DFT results

crystal  symmetry  system  theory  ionization energy [eV]
MgHg3SeTe3  R3m  (11-20) surface, 4.5 Å film  HSE06  5.8
KNa2VSe4  -  (100) film, about 11 Å thick (on the ordered crystal's own axes), with Te for the outermost Se  MS1  5.6